Simulation summary

DFT-r2SCAN predicts that Sc<sub>2</sub>Hf<sub>4</sub>Ga<sub>3</sub>N<sub>3</sub> (C2/c, #15) has a formation enthalpy of -1.29 eV atom⁻¹.
r2SCAN+U gives Rb<sub>2</sub>NaFeOF<sub>5</sub> (I4mm, #107) a formation enthalpy of -2.62 eV atom⁻¹.
DFT-r2SCAN gives Rh<sub>4</sub>PtZn<sub>2</sub>Sn (P4/mmm, #123) a formation enthalpy of -0.33 eV atom⁻¹.
DFT-r2SCAN gives CaAu4Al (Cmcm) a formation enthalpy of -0.52 eV atom⁻¹.
DFT-r2SCAN gives Sc<sub>2</sub>SbSe (P4/mmm, #123) a formation enthalpy of -1.44 eV atom⁻¹.
DFT-r2SCAN gives SrFe<sub>2</sub>Sn<sub>2</sub> (Pmmn, #59) a formation enthalpy of -0.11 eV atom⁻¹.
DFT-r2SCAN gives La<sub>5</sub>O<sub>4</sub>F<sub>7</sub> (C2, #5) a formation enthalpy of -4.23 eV atom⁻¹.
DFT-r2SCAN gives Ba<sub>8</sub>AuGe<sub>2</sub> (C2/m, #12) a formation enthalpy of -0.44 eV atom⁻¹.
DFT-r2SCAN gives Mg<sub>3</sub>Ag<sub>2</sub>Ga (P4/mmm, #123) a formation enthalpy of -0.18 eV atom⁻¹.
DFT-r2SCAN predicts that HfTiMoCu (P4mm) has a formation enthalpy of -0.12 eV atom⁻¹.
r2SCAN+rVV10 gives indium(III) sulfide (Cc, #9) a formation enthalpy of -0.70 eV atom⁻¹. Measurements on In2S3 (I41/amd) find a formation enthalpy of -82.8 kcal/mol (Knudsen mass spectrometry).
DFT-r2SCAN gives YSc<sub>3</sub>P<sub>3</sub> (P2<sub>1</sub>3, #198) a formation enthalpy of -1.44 eV atom⁻¹.
DFT-r2SCAN predicts that Sc<sub>4</sub>PS<sub>2</sub> (Cmcm, #63) has a formation enthalpy of -1.69 eV atom⁻¹.
r2SCAN+rVV10 predicts that RbAlThTe<sub>4</sub> (P2<sub>1</sub>/m, #11) has a formation enthalpy of -1.13 eV atom⁻¹.
r2SCAN+rVV10 predicts that C<sub>2</sub>H<sub>20</sub>CdN<sub>6</sub>O<sub>12</sub>S<sub>2</sub> (P-1, #2) has a formation enthalpy of -0.89 eV atom⁻¹.
r2SCAN+rVV10 gives Sr<sub>3</sub>PbTe<sub>4</sub> (Pmmm, #47) a formation enthalpy of -1.64 eV atom⁻¹.